formula  space group  system  method  remark  result  measured
tetragonal Li5InP (lithium indium phosphide)  No. 123  -  r2SCAN  doubtful: it includes the strain energy of another functional's geometry  ΔEf -0.46 eV per atom  -
RhCo  R-3m  -  LDA  doubtful  ΔEf 0.10 eV per atom  -
cubic dicopper oxide (Cu2O)  No. 224  strained +4.5% in shear between [001] and [110]  r2SCAN+D4  -  computed min. direct gap 0.654 eV  unstrained Cu2O (Pn-3m): band gap 2.17 eV (300 K, direct)
monoclinic SnZn4SiO8  No. 10  -  PBE  -  ΔEf -1.60 eV per atom  -
W2S3Se  -  sheet, uniaxial strain of +4% parallel to the shortest primitive vector  LDA  doubtful  VBM depth below vacuum 5.40 eV  -
TiVGa5  Pmc21  -1% biaxial strain in the (010) plane  r2SCAN  -  volume per atom 15.5 Å³ per atom  -
rhombohedral K-Mg-Ga compound K2Mg3Ga3  No. 160  -  PET-MAD-S 1.6 (machine-learned potential)  -  single-crystal elastic constant C11 32.25 GPa; single-crystal elastic constant C12 22.91 GPa; single-crystal elastic constant C13 25.32 GPa; single-crystal elastic constant C33 32.99 GPa; single-crystal elastic constant C44 7.56 GPa  -
tetragonal VCd2Ge (vanadium cadmium germanide)  No. 123  -  PBE  -  computed band gap Eg 0.00 eV  -
Ga3P2As  I-4m2  on the lattice of In3P2As  PBEsol  doubtful  single-crystal elastic constant C44 35.32 GPa; Poisson's ratio (Voigt–Reuss–Hill average) -0.010; polycrystalline P-wave velocity 4.204 km s⁻¹; polycrystalline shear wave velocity 2.988 km s⁻¹; Debye temperature from elastic wave velocities 324.1 K  -
trigonal YCd2Ge2 (yttrium cadmium germanide)  No. 164  fixed YAl2Ge2 cell  WC  -  mean density of states in a window of roughly ±0.2 eV centred on EF 0.325 states/eV per atom  -
MnFeTe2 (manganese iron telluride)  -  sheet, in-plane uniaxial ε = +2%, ⊥ shortest lattice translation, other dimensions kept constant  PBEsol  -  electron work function 4.43 eV  -
trigonal RuTaCN  No. 156  -  PET-OMat-S (machine-learned potential)  -  volume per atom 10.8 Å³ per atom  -
Hf2ZrGeO8  P2  -  PET-OMat-S (machine-learned potential)  -  volume per atom 13.4 Å³ per atom  -
orthorhombic NbAlB4 (niobium aluminum boride)  No. 47  biaxially strained by -1.2% in the (100) plane  r2SCAN+rVV10  -  mean density of states in a window of roughly ±0.2 eV centred on EF 0.200 states/eV per atom  -
tetragonal Mn3PtO (manganese platinum oxide)  No. 115  +1.6% [110] uniaxial strain, lateral dimensions fixed  r2SCAN  -  computed band gap Eg 0.00 eV  -
hexagonal TiCoGe (titanium cobalt germanide)  No. 189  -  PET-OMat-S (machine-learned potential)  -  volume per atom 13.8 Å³ per atom  -